- bare Si(100), with buckled dimers (p(2×2)) versus amorphous Si3N4 with 4.3 NH2 and 4.3 NH per nm², initial uptake of SiHCl3 with no inhibitor, 10 Pa precursor partial pressure: transition-state theory on optB88-vdW//r²SCAN+rVV10 (no better than guessing on published processes) (remark: r2SCAN+rVV10 missed its lab check on sticking probabilities; first steps on ideal surfaces, not a film's selectivity; one patch of a glass that a learned potential made; the slab has a lower form; this approach missed its lab check on selectivity) log10 of the uptake rate on bare Si over that on Si3N4 (400 °C) -0.2, log10 of the uptake rate on bare Si over that on Si3N4 (500 °C) -0.1, log10 of the uptake rate on bare Si over that on Si3N4 (600 °C) -0.2
- antipolar Pbca polymorph of ZrO2 containing 3.12% lanthanum in its cation sublattice and 1.56% fluorine in its anion sublattice, fully relaxed, single Zr31LaO63F SQS: r²SCAN+rVV10 mean Bader charge of La 2.16 e, mean Bader charge of Zr 2.69 e, mean Bader charge of O -1.34 e, mean Bader charge of F -0.81 e